Simulation summary

| compound | space group | system | method | remark | substitution energy [eV] |
|---|---|---|---|---|---|
| InGaZnO4 | R3m | Al substituting for Zn, 1 in 7 | PBE | - | -3.2 |
| Mg2Zn5O7 | R3m | Ag substituting for Zn (site 5 of 5), 1 in 15 | PET-OMat-S (machine-learned potential) | - | 3.6 |
| Sn₂GeSeTe₂ | P3m1 | S_Te (6-fold site), 1 in every 8 substituted | PBEsol | - | -0.3 |
| Li₂AgSn | F4̄3m | Au_Ag, 1 in every 8 substituted | rVV10 | doubtful: it includes the strain energy of another functional's geometry | -0.6 |
| dhcp aluminum | P6₃/mmc | Pb_Al (site 1 of 2), +2% biaxial strain in the (0001) plane, 1/36 doping | PET-OMAD-S (machine-learned potential) | - | 1.3 |
| ordered In₀.₅GaAl₀.₅O₃ | R3 | Ge_Ga (site 2 of 2), 1 in every 8 substituted | PBEsol | - | 2.0 |
| HfZr₂GeO₈ | Pm | Nb_Zr (site 1 of 2), 1 in every 4 substituted | PBE | doubtful: it includes the strain energy of another functional's geometry | 3.2 |
| AlBN₂ | P3m1 | Fe_Al, -1.6% biaxial strain in the (0001) plane, 1/9 doping | PBE | doubtful: it includes the strain energy of another functional's geometry | 3.8 |
| ordered Mg₀.₅Cd₀.₅SiAs₂ | I4̄ | Te_As, 1 in every 20 substituted | PBEsol | doubtful | 0.8 |
| AlB2-type yttrium diboride | - | Hf_Y, 1 in every 8 substituted | SCAN | doubtful: it includes the strain energy of another functional's geometry | -0.9 |
| WTaS3Se | P3m1 | P substituting for Se, 1 in 4 | LDA | doubtful: it includes the strain energy of another functional's geometry | 1.2 |
| tungsten trioxide | Im3̄ | Mo_W, 1 in every 8 substituted | PBE | doubtful | 1.0 |
| hexagonal indium nitride | - | Ge_N, 1 in every 18 substituted | PBEsol | - | 3.0 |
| Hf₂ZrC₃ | Immm | B_C (site 2 of 2), 1 in every 15 substituted | PET-OMat-S (machine-learned potential) | - | 1.3 |
| ordered Hf₀.₅Ti₀.₅B₂ | P6/mmm | Ag_Ti, 1 in every 4 substituted | PBEsol | - | 6.6 |
| pyrite-type osmium diselenide | - | S_Se, 1 in every 16 substituted | r2SCAN | doubtful: it includes the strain energy of another functional's geometry | -0.1 |
| MoSSe | Cm | I_S (site 4 of 4), 1 in every 8 substituted | r2SCAN | doubtful: it includes the strain energy of another functional's geometry | 2.1 |
| tin nitride | I4₁/amd | Sb_Sn (4-fold site), 1 in every 12 substituted | MACE-MPA-0 (machine-learned potential) | - | 1.6 |
| In₃PSb₂ | P3m1 | Te_Sb (site 1 of 2), 1 in every 8 substituted | PBE+SOC | - | -0.2 |
| 2H ε-gallium selenide | - | Si_Ga (site 2 of 2), 1 in every 16 substituted | LDA | doubtful: it includes the strain energy of another functional's geometry | 1.6 |
| Ga₇As₄Sb₃ | R3 | N_As (site 2 of 2), 1 in every 8 substituted | r2SCAN+rVV10 | - | 1.1 |
| SrAuSi3 | I4mm | Ge substituting for Si (5-fold site), 1 in 15 | PBEsol | - | 0.1 |
| Hg₃Zn₃Se₃Te₂S | P31m | Al_Zn, 1 in every 9 substituted | PBE | - | 0.3 |
| ordered Ge₁.₅Si₁.₅N₄ | Pm | Al_Si (site 1 of 3), 1 in every 6 substituted | PET-OMat-S (machine-learned potential) | - | 0.7 |